Relaxed structures from a DFT study of hexafluorobutadiene adsorbed on Ge(100)-(2×1), with one Cl on each dimer atom

They can include metastable forms and reference structures, such as a clean host or a free molecule. Learned potentials proposed many of the starting structures, and made any amorphous part.

A slab (C4Cl8F6Ge56H16), relaxed in r2SCAN+rVV10 with the first 32 atoms held:
90
Lattice="11.3135 0 0 0 11.3135 0 0 0 32" pbc="T T F"
H 3.676 0.848 5.005
H 9.331 0.846 5
H 4.809 1.98 5.005
H 10.467 1.982 5
H 0.846 3.675 5
H 6.505 3.676 5.005
H 1.982 4.811 5
H 7.637 4.809 5.005
H 3.675 6.503 5
H 9.333 6.505 5.005
H 4.811 7.639 5
H 10.465 7.637 5.005
H 0.848 9.333 5.005
H 6.503 9.331 5
H 1.98 10.465 5.005
H 7.639 10.467 5
Ge 2.828 0 5.937
Ge 8.485 0 5.937
Ge 0 2.828 5.937
Ge 5.657 2.828 5.937
Ge 2.828 5.657 5.937
Ge 8.485 5.657 5.937
Ge 0 8.485 5.937
Ge 5.657 8.485 5.937
Ge 1.414 1.414 7.351
Ge 7.071 1.414 7.351
Ge 4.243 4.243 7.351
Ge 9.899 4.243 7.351
Ge 1.414 7.071 7.351
Ge 7.071 7.071 7.351
Ge 4.243 9.899 7.351
Ge 9.899 9.899 7.351
Ge 11.293 0.02 8.758
Ge 2.809 2.848 8.757
Ge 8.505 2.809 8.758
Ge 0.02 5.637 8.756
Ge 5.638 5.675 8.758
Ge 2.847 8.467 8.758
Ge 8.465 8.505 8.757
Ge 5.676 11.294 8.756
Ge 4.243 1.414 10.091
Ge 7.072 4.241 10.095
Ge 9.9 7.071 10.091
Ge 1.414 9.901 10.095
Ge 9.899 1.415 10.245
Ge 1.413 4.242 10.241
Ge 4.242 7.071 10.241
Ge 7.071 9.901 10.241
Ge 2.828 0.004 11.467
Ge 5.657 2.825 11.467
Ge 8.489 5.656 11.465
Ge 11.311 8.486 11.466
Ge 8.484 0 11.698
Ge 0 2.829 11.699
Ge 2.826 5.657 11.694
Ge 5.657 8.487 11.693
Ge 1.478 1.354 13.013
Ge 7.006 1.475 13.014
Ge 4.301 4.176 13.003
Ge 9.838 4.307 13.013
Ge 7.137 7.011 13
Ge 1.348 7.132 13.005
Ge 9.96 9.835 13.01
Ge 4.18 9.964 13.005
Ge 6.177 5.137 14.242
Ge 5.131 0.519 14.268
Ge 3.351 2.309 14.27
Ge 7.959 3.353 14.262
Ge 10.793 6.18 14.269
Ge 9.006 7.961 14.264
Ge 2.303 9.009 14.25
Ge 0.521 10.791 14.26
Cl 8.462 2.848 16.291
Cl 2.852 2.855 16.287
Cl 0.019 5.671 16.285
Cl 5.648 5.686 16.258
Cl 2.83 8.485 16.272
Cl 8.469 8.48 16.281
Cl 0.01 11.307 16.284
Cl 5.639 11.296 16.29
F 2.749 5.617 18.346
F 5.86 8.101 18.456
C 3.787 6.141 19.031
C 4.718 8.426 19.012
F 4.804 4.045 19.095
C 3.741 7.556 19.275
F 4.653 9.7 19.297
C 4.763 5.314 19.408
F 2.593 8.038 19.793
F 5.808 5.685 20.108

A slab (C4Cl8F6Ge56H16), relaxed in r2SCAN+rVV10 with the first 32 atoms held:
90
Lattice="11.3135 0 0 0 11.3135 0 0 0 32" pbc="T T F"
H 3.676 0.848 5.005
H 9.331 0.846 5
H 4.809 1.98 5.005
H 10.467 1.982 5
H 0.846 3.675 5
H 6.505 3.676 5.005
H 1.982 4.811 5
H 7.637 4.809 5.005
H 3.675 6.503 5
H 9.333 6.505 5.005
H 4.811 7.639 5
H 10.465 7.637 5.005
H 0.848 9.333 5.005
H 6.503 9.331 5
H 1.98 10.465 5.005
H 7.639 10.467 5
Ge 2.828 0 5.937
Ge 8.485 0 5.937
Ge 0 2.828 5.937
Ge 5.657 2.828 5.937
Ge 2.828 5.657 5.937
Ge 8.485 5.657 5.937
Ge 0 8.485 5.937
Ge 5.657 8.485 5.937
Ge 1.414 1.414 7.351
Ge 7.071 1.414 7.351
Ge 4.243 4.243 7.351
Ge 9.899 4.243 7.351
Ge 1.414 7.071 7.351
Ge 7.071 7.071 7.351
Ge 4.243 9.899 7.351
Ge 9.899 9.899 7.351
Ge 11.294 0.019 8.758
Ge 2.81 2.847 8.758
Ge 8.505 2.808 8.757
Ge 0.02 5.637 8.756
Ge 5.638 5.676 8.758
Ge 2.848 8.466 8.757
Ge 8.466 8.505 8.758
Ge 5.677 11.294 8.757
Ge 4.243 1.412 10.094
Ge 7.071 4.241 10.093
Ge 9.902 7.072 10.091
Ge 1.414 9.899 10.093
Ge 9.899 1.414 10.243
Ge 1.413 4.242 10.242
Ge 4.242 7.072 10.242
Ge 7.072 9.901 10.243
Ge 5.658 2.826 11.468
Ge 8.49 5.656 11.462
Ge 0 8.485 11.468
Ge 2.829 11.31 11.468
Ge 8.486 0 11.7
Ge 0 2.827 11.697
Ge 2.826 5.658 11.694
Ge 5.656 8.488 11.695
Ge 1.476 1.347 13.007
Ge 7.008 1.477 13.015
Ge 4.303 4.18 13.003
Ge 9.837 4.306 13.009
Ge 7.139 7.011 12.997
Ge 1.351 7.135 13.009
Ge 9.964 9.835 13.012
Ge 4.179 9.96 13.014
Ge 6.179 5.141 14.242
Ge 5.133 0.522 14.267
Ge 3.349 2.307 14.256
Ge 7.96 3.357 14.262
Ge 10.792 6.178 14.263
Ge 9.007 7.961 14.263
Ge 2.309 9.001 14.272
Ge 0.526 10.788 14.267
Cl 5.647 0.002 16.288
Cl 11.311 0.003 16.284
Cl 2.8 2.829 16.272
Cl 8.472 2.863 16.293
Cl 0.007 5.657 16.281
Cl 5.654 5.7 16.252
Cl 2.833 8.458 16.284
Cl 8.48 8.477 16.282
F 5.584 2.853 18.188
F 2.026 5.016 18.802
F 4.249 6.532 18.949
C 6.143 3.594 19.112
C 3.166 4.524 19.218
C 4.301 5.221 19.27
F 7.293 3.107 19.506
F 3.065 3.259 19.55
C 5.592 4.697 19.619
F 6.296 5.393 20.535

A slab (C4Cl8F6Ge56H16), relaxed in r2SCAN+rVV10 with the first 32 atoms held:
90
Lattice="11.3135 0 0 0 11.3135 0 0 0 32" pbc="T T F"
H 3.676 0.848 5.005
H 9.331 0.846 5
H 4.809 1.98 5.005
H 10.467 1.982 5
H 0.846 3.675 5
H 6.505 3.676 5.005
H 1.982 4.811 5
H 7.637 4.809 5.005
H 3.675 6.503 5
H 9.333 6.505 5.005
H 4.811 7.639 5
H 10.465 7.637 5.005
H 0.848 9.333 5.005
H 6.503 9.331 5
H 1.98 10.465 5.005
H 7.639 10.467 5
Ge 2.828 0 5.937
Ge 8.485 0 5.937
Ge 0 2.828 5.937
Ge 5.657 2.828 5.937
Ge 2.828 5.657 5.937
Ge 8.485 5.657 5.937
Ge 0 8.485 5.937
Ge 5.657 8.485 5.937
Ge 1.414 1.414 7.351
Ge 7.071 1.414 7.351
Ge 4.243 4.243 7.351
Ge 9.899 4.243 7.351
Ge 1.414 7.071 7.351
Ge 7.071 7.071 7.351
Ge 4.243 9.899 7.351
Ge 9.899 9.899 7.351
Ge 11.294 0.019 8.758
Ge 2.808 2.848 8.758
Ge 8.505 2.809 8.756
Ge 0.019 5.637 8.757
Ge 5.638 5.676 8.758
Ge 2.848 8.466 8.756
Ge 8.466 8.504 8.758
Ge 5.676 11.293 8.756
Ge 4.241 1.411 10.091
Ge 7.071 4.241 10.092
Ge 9.9 7.07 10.094
Ge 1.415 9.899 10.092
Ge 9.899 1.415 10.243
Ge 1.412 4.242 10.243
Ge 4.241 7.071 10.241
Ge 7.071 9.9 10.242
Ge 2.827 0 11.468
Ge 5.657 2.824 11.463
Ge 8.487 5.653 11.466
Ge 0.005 8.483 11.467
Ge 8.484 0.003 11.696
Ge 11.311 2.828 11.7
Ge 2.825 5.657 11.695
Ge 5.654 8.487 11.693
Ge 1.476 1.35 13.011
Ge 7.007 1.479 13.012
Ge 4.303 4.176 12.998
Ge 9.834 4.304 13.016
Ge 7.13 7.007 12.999
Ge 1.352 7.132 13.014
Ge 9.965 9.838 13.002
Ge 4.178 9.962 13.01
Ge 6.17 5.136 14.249
Ge 9.005 7.964 14.244
Ge 5.132 0.522 14.264
Ge 3.35 2.308 14.262
Ge 7.957 3.353 14.27
Ge 10.789 6.18 14.268
Ge 2.309 9.005 14.268
Ge 0.522 10.788 14.265
Cl 2.826 2.835 16.28
Cl 8.466 2.837 16.293
Cl 5.601 5.671 16.254
Cl 11.295 5.685 16.297
Cl 2.838 8.492 16.291
Cl 8.466 8.511 16.257
Cl 5.646 11.308 16.285
Cl 11.308 11.305 16.286
F 8.397 5.656 18.241
F 6.436 9.099 18.681
C 7.997 6.672 19.032
C 5.894 7.96 19.041
C 6.578 6.827 19.202
F 10.213 7.342 19.299
F 4.608 8.073 19.254
F 5.887 5.715 19.529
C 8.936 7.456 19.562
F 8.686 8.45 20.381

A slab (C4Cl8F6Ge56H16), relaxed in r2SCAN+rVV10 with the first 32 atoms held:
90
Lattice="11.3135 0 0 0 11.3135 0 0 0 32" pbc="T T F"
H 3.676 0.848 5.005
H 9.331 0.846 5
H 4.809 1.98 5.005
H 10.467 1.982 5
H 0.846 3.675 5
H 6.505 3.676 5.005
H 1.982 4.811 5
H 7.637 4.809 5.005
H 3.675 6.503 5
H 9.333 6.505 5.005
H 4.811 7.639 5
H 10.465 7.637 5.005
H 0.848 9.333 5.005
H 6.503 9.331 5
H 1.98 10.465 5.005
H 7.639 10.467 5
Ge 2.828 0 5.937
Ge 8.485 0 5.937
Ge 0 2.828 5.937
Ge 5.657 2.828 5.937
Ge 2.828 5.657 5.937
Ge 8.485 5.657 5.937
Ge 0 8.485 5.937
Ge 5.657 8.485 5.937
Ge 1.414 1.414 7.351
Ge 7.071 1.414 7.351
Ge 4.243 4.243 7.351
Ge 9.899 4.243 7.351
Ge 1.414 7.071 7.351
Ge 7.071 7.071 7.351
Ge 4.243 9.899 7.351
Ge 9.899 9.899 7.351
Ge 11.294 0.019 8.756
Ge 2.81 2.847 8.758
Ge 8.504 2.809 8.757
Ge 0.019 5.637 8.757
Ge 5.637 5.676 8.757
Ge 2.848 8.466 8.757
Ge 8.465 8.505 8.758
Ge 5.676 11.294 8.758
Ge 4.242 1.413 10.096
Ge 7.068 4.242 10.092
Ge 9.899 7.071 10.092
Ge 1.416 9.901 10.091
Ge 9.899 1.413 10.241
Ge 1.415 4.242 10.242
Ge 4.244 7.071 10.243
Ge 7.069 9.899 10.243
Ge 5.656 2.828 11.469
Ge 8.482 5.657 11.464
Ge 0 8.487 11.461
Ge 2.829 11.311 11.471
Ge 8.483 0 11.696
Ge 0.001 2.826 11.694
Ge 2.83 5.656 11.696
Ge 5.655 8.485 11.7
Ge 1.477 1.352 13.009
Ge 7.007 1.477 13.011
Ge 4.305 4.179 13.012
Ge 9.833 4.302 13
Ge 7.134 7.006 13.01
Ge 1.353 7.138 13.001
Ge 9.963 9.836 13.004
Ge 4.177 9.959 13.017
Ge 10.794 6.174 14.245
Ge 5.134 0.522 14.265
Ge 3.349 2.306 14.266
Ge 7.964 3.35 14.263
Ge 6.178 5.134 14.266
Ge 9.012 7.96 14.257
Ge 2.298 9.007 14.27
Ge 0.518 10.793 14.26
Cl 5.654 0 16.285
Cl 11.303 0.002 16.277
Cl 2.831 2.823 16.287
Cl 8.492 2.82 16.281
Cl 0.03 5.624 16.252
Cl 5.653 5.661 16.282
Cl 2.777 8.48 16.297
Cl 8.488 8.497 16.275
F 8.515 5.722 18.146
F 10.714 9.245 18.864
C 9.223 5.143 19.084
F 0.879 7.002 19.053
C 10.189 8.109 19.244
C 10.868 6.965 19.314
F 8.712 3.995 19.451
F 8.912 8.223 19.525
C 10.318 5.675 19.63
F 10.978 4.952 20.557

A slab (C4Cl8F6Ge56H16), relaxed in r2SCAN+rVV10 with the first 32 atoms held:
90
Lattice="11.3135 0 0 0 11.3135 0 0 0 32" pbc="T T F"
H 3.676 0.848 5.005
H 9.331 0.846 5
H 4.809 1.98 5.005
H 10.467 1.982 5
H 0.846 3.675 5
H 6.505 3.676 5.005
H 1.982 4.811 5
H 7.637 4.809 5.005
H 3.675 6.503 5
H 9.333 6.505 5.005
H 4.811 7.639 5
H 10.465 7.637 5.005
H 0.848 9.333 5.005
H 6.503 9.331 5
H 1.98 10.465 5.005
H 7.639 10.467 5
Ge 2.828 0 5.937
Ge 8.485 0 5.937
Ge 0 2.828 5.937
Ge 5.657 2.828 5.937
Ge 2.828 5.657 5.937
Ge 8.485 5.657 5.937
Ge 0 8.485 5.937
Ge 5.657 8.485 5.937
Ge 1.414 1.414 7.351
Ge 7.071 1.414 7.351
Ge 4.243 4.243 7.351
Ge 9.899 4.243 7.351
Ge 1.414 7.071 7.351
Ge 7.071 7.071 7.351
Ge 4.243 9.899 7.351
Ge 9.899 9.899 7.351
Ge 11.293 0.019 8.758
Ge 2.813 2.848 8.756
Ge 8.495 2.818 8.758
Ge 0.026 5.638 8.753
Ge 5.636 5.676 8.766
Ge 2.854 8.459 8.755
Ge 8.463 8.505 8.755
Ge 5.675 11.29 8.756
Ge 4.244 1.411 10.091
Ge 7.066 4.247 10.113
Ge 9.905 7.073 10.081
Ge 1.421 9.893 10.082
Ge 9.889 1.422 10.233
Ge 1.437 4.26 10.239
Ge 7.051 9.881 10.243
Ge 4.243 7.071 10.258
Ge 5.641 2.825 11.483
Ge 8.493 5.679 11.466
Ge 0.015 8.476 11.454
Ge 2.838 11.296 11.455
Ge 0.009 2.848 11.656
Ge 2.842 5.664 11.734
Ge 5.648 8.472 11.736
Ge 8.46 11.309 11.666
Ge 1.474 1.365 12.943
Ge 9.943 9.834 12.944
Ge 6.987 1.448 13.004
Ge 9.87 4.326 12.974
Ge 7.139 6.987 13.047
Ge 1.348 7.146 13.042
Ge 4.161 9.962 13.045
Ge 4.319 4.175 13.06
Ge 8.033 3.301 14.189
Ge 0.458 10.85 14.188
Ge 5.108 0.524 14.299
Ge 3.296 2.302 14.27
Ge 6.257 5.062 14.273
Ge 10.774 6.198 14.282
Ge 9.01 8.005 14.262
Ge 2.225 9.079 14.272
F 5.254 7.578 15.651
Cl 8.719 2.694 16.149
F 3.86 5.974 16.143
Cl 11.251 0.079 16.2
Cl 2.497 2.804 16.209
Cl 8.605 8.771 16.231
F 5.497 3.167 16.295
C 6.13 5.48 16.271
Cl 11.272 5.685 16.311
Cl 5.628 11.237 16.3
Cl 2.46 8.788 16.392
C 5.042 6.529 16.486
F 7.345 6.066 16.598
C 5.946 4.22 17.023
Cl 4.966 7.135 18.138
C 6.327 3.955 18.271
F 6.266 2.761 18.794
F 6.835 4.832 19.09
